r²SCAN+SOC predicts that substitutional arsenic on the antimony site in Ga3Hf3Sb3Ti7 [P-62m, #189] (1 in 6) has a DOS within ~0.4 eV of EF of 0.674 states/eV per atom.